VPt2Al4 (space group R-3m) | r²SCAN | resistivity–mean free path product along the worst axis: 22.9 ×10⁻¹⁶ Ω m² | spin polarisation of the current: -11 %
Ba2AgZn6Ga (space group C2/m, monoclinic) | r²SCAN | resistivity–mean free path product along the worst axis: 32.4 ×10⁻¹⁶ Ω m²
Pd4CuSn (space group C2/m, monoclinic) | r²SCAN | resistivity–mean free path product along the worst axis: 11.6 ×10⁻¹⁶ Ω m²
InZrS2 (space group R3m, rhombohedral) | r²SCAN | resistivity–mean free path product along the worst axis: 83.9 ×10⁻¹⁶ Ω m²
Sr2CaMg3Sn4 (space group P-4m2, tetragonal) | r²SCAN | resistivity–mean free path product along the worst axis: 425 ×10⁻¹⁶ Ω m²
Sc2ZrFe (space group Imm2, orthorhombic) | r²SCAN | resistivity–mean free path product along the worst axis: 35.5 ×10⁻¹⁶ Ω m²
TiTa2W2Mo4 (space group C2/m, monoclinic) | r²SCAN | resistivity–mean free path product along the worst axis: 12.7 ×10⁻¹⁶ Ω m²
Mg2Ag3Al (space group Cmcm, orthorhombic) | r²SCAN | resistivity–mean free path product along the worst axis: 12.4 ×10⁻¹⁶ Ω m²
La3Zn2Ga4 (space group C2/m, monoclinic) | r²SCAN | resistivity–mean free path product along the worst axis: 43.7 ×10⁻¹⁶ Ω m²
MgBi2 (space group P4/nmm, tetragonal) | r²SCAN+rVV10 | resistivity–mean free path product along the worst axis: 190 ×10⁻¹⁶ Ω m²
Y2MgIn3 (space group Fmmm, orthorhombic) | r²SCAN | resistivity–mean free path product along the worst axis: 27.8 ×10⁻¹⁶ Ω m²
Mg2FePtO6 (space group R3, rhombohedral) | r²SCAN+U | resistivity–mean free path product along the worst axis: 54.2 ×10⁻¹⁶ Ω m² | spin polarisation of the current: 100 %